First-principles data

Task: estimate the CCSD(T)//PBE0-D3(BJ) result for the gas-phase reaction WCl6 + H2 → WHCl5 + HCl (remark: not checked against measurements).
Answer: enthalpy of activation at 298 K (one step, relative to separated reactants) 124.2 kJ/mol

Q: What does rev-vdW-DF2//r2SCAN+rVV10 give for the reaction HfCp(NMe2)3 → Hf(C5H5)(NMe2)2* + NMe2* (HfCp(NMe2)3 = (cyclopentadienyl)tris(dimethylamido)hafnium) at a full inhibitor layer of thiophene (bound by thiophene → C4H4S*; 2.5 per nm²), less one molecule per cell, on bare Ru(0001) (1.57 nm² cell) (remark: not checked against measurements)?
A: The reaction energy to the adsorbed products, relative to the separated reactants is 0.01 eV.

Task: estimate the ωB97M-V/SMD//B3LYP-D4 with no outer waters result for aqueous [Ga(C2H4NO2)(H2O)4]²⁺ (octahedral, singlet, ligand bound by 1 amine N and 1 carboxyl O; ligand, in any protonation state: glycinate).
Answer: Ga partial atomic charge (IAO) 1.37 e, intrinsic atomic orbital charge on the glycinate ligand -0.34 e, average H2O ligand charge (IAO) 0.24 e and max q_IAO(H) 0.456 e

Q: What does r2SCAN ΔSCF on r2SCAN+rVV10 geometries give for a surface Ir atom (bonded to 9 Ir, and to Cl of the adsorbate; level with the adsorbate-free surface's top heavy atom; one of 3 alike) beside reacted SiHCl3 (split into Cl2Si (on Ir), H (on Ir) and Cl (on Ir)) on bare Ir(111) (coverage 0.98 per nm²) (remark: its lab check passed, but had no case like this; other products may be lower)?
A: The Ir 4f7/2 core-level binding energy relative to EF (calibrated against one experimental peak) is 60.46 eV, the ΔEB(Ir 4f7/2) relative to the substrate line is -0.35 eV, the initial-state contribution to the Ir 4f7/2 core-level shift relative to the substrate peak is -0.34 eV and the final-state relaxation term in BE(Ir 4f7/2) − BE(substrate Ir 4f7/2) is -0.01 eV.

Task: estimate the LAK on r2SCAN geometries result for a Ga atom (with a share of the trapped electrons; neighbours O at 1.86, 1.91 and 1.91 Å; nearest metal Zn at 2.49 Å; 1.87 Å from the defect) at an O vacancy (charge 0; the missing O was bonded to 1 Ga and 2 Zn; nearest metals Zn at 1.7 Å, Ga at 1.9 Å, Zn at 2.5 Å, Zn at 3.3 Å and Ga at 3.8 Å) in low-density amorphous InGaZnO₄ (5.53 g/cm³) (remark: such values missed their lab check; a learned potential made the glass; it may ionize in a larger cell).
Answer: ⁷¹Ga quadrupole coupling constant (C_Q) -15.5 MHz and asymmetry parameter η of the electric field gradient tensor 0.37

Q: What does r2SCAN+rVV10 give for the reaction Ru(tmm)(CO)3 → Ru(tmm)(CO)2* + CO* (Ru(tmm)(CO)3 = tricarbonyl(trimethylenemethane)ruthenium) at a full inhibitor layer of thiophene (bound by thiophene → C4H3S* + ½ H2; 3.9 per nm²) on TiN(100) (clean surface) (cell footprint 1.78 nm²) (remark: not checked against measurements; from a constrained structure, not a true saddle; its electronic state is in doubt; the top may be a constrained point on the way into the layer)?
A: The ETS − E(separated reactants) is 0.99 eV, the activation energy Ea referenced to the adsorbed state is 1.80 eV and the change in transition-state energy due to the inhibitor (inhibited − uninhibited, most favorable site on each) is 1.76 eV.

Q: What does transition-state theory on optB88-vdW//r2SCAN+rVV10 give for the reaction [C2H3O2]* + HfCl4 → Cl* + [C2H3O2]HfCl3* at a full inhibitor layer of acetic acid (bound by AcOH + OH* → C2H3O2* + H2O; 5.7 per nm²), less one molecule per cell, on wurtzite CoO(0001) with 5.7 bridging OH per nm² (a model of cobalt's native oxide) (1.40 nm² cell, gas at 10 Pa) (remark: not checked against measurements; from a constrained structure, not a true saddle; other bonds change too; the constraint may raise the top; the product can fall back, so it assumes a further step that takes 1 s; this method nearly closes the oxide's gap; with estimated vibrations)?
A: The base-10 logarithm of the per-site net rate in s⁻¹ at 150 °C, assuming no competing reactions is -10.3, the base-10 logarithm of the per-site net rate in s⁻¹ at 250 °C, assuming no competing reactions is -5.9 and the base-10 logarithm of the per-site net rate in s⁻¹ at 350 °C, assuming no competing reactions is -3.6.

Task: estimate the ωB97M-V//PBE0-D3(BJ) result for the gas-phase reaction SiH3(NMe2) + NH3 → SiH2(NH2)(NMe2) + H2 (remark: not checked against measurements; the barrier from the reactants' complex may be much higher).
Answer: enthalpy of activation at 298 K (one step, relative to separated reactants) 146.4 kJ/mol, one-step Gibbs free energy barrier at 298 K and 1 bar relative to the separated reactants 193 kJ/mol, one-step Gibbs free energy barrier at 500 K and 1 bar relative to the separated reactants 226 kJ/mol and one-step Gibbs free energy barrier at 700 K and 1 bar relative to the separated reactants 258 kJ/mol

Q: What does optB88-vdW//rev-vdW-DF2 give for CH₃CHCH₂ on the mixed cobalt/silicon-terminated CoSi (100) surface (remark: the same calculation in rev-vdW-DF2 missed its lab check on binding energies)?
A: The Gibbs free energy change on adsorption (harmonic) at 200 °C and 10 Pa is 0.02 eV, the Gibbs free energy change on adsorption (harmonic) at 300 °C and 10 Pa is 0.29 eV and the Gibbs free energy change on adsorption (harmonic) at 400 °C and 10 Pa is 0.55 eV.

Task: estimate the transition-state theory on ωB97M-V//r2SCAN+rVV10 result for Ge2H6 adsorbed on Si₀.₅Ge₀.₅(100)-(2×1) with the dangling bond of each dimer atom saturated by one Cl (1.22 nm² surface unit cell, gas-phase pressure of 10 Pa) (remark: not checked against measurements; a lower, reacted state exists; one random arrangement of the alloy).
Answer: log10 of the equilibrium fractional coverage by the intact molecule at 250 °C, ignoring reactions -9.3

Task: estimate the RPBE on rescaled r2SCAN geometries result for a free-standing 0.44 nm thick (110) film of Ag [Fm-3m] (3 atomic layers, 300 K, current along [001]) (remark: not checked against measurements).
Answer: conductance per unit width in the ballistic limit (Fermi energy shifted by -0.2 eV) 4.83 G₀/nm, conductance per unit width in the ballistic limit (Fermi energy shifted by -0.1 eV) 4.94 G₀/nm, conductance per unit width in the ballistic limit (Fermi energy shifted by +0.1 eV) 5.07 G₀/nm and conductance per unit width in the ballistic limit (Fermi energy shifted by +0.2 eV) 5.13 G₀/nm

Q: What does HSE06-D3(BJ)//r2SCAN+rVV10 give for the reaction Ti* + SiF4(g) → [1 Si in Ti's place]* + TiF4(g) at a top Ti atom (originally bonded to 5 O) on bare anatase TiO₂ (101) slab (simulation cell with a 1.55 nm² cross-section parallel to the surface) (remark: not checked against measurements)?
A: The energy change of the conversion reaction is 1.40 eV.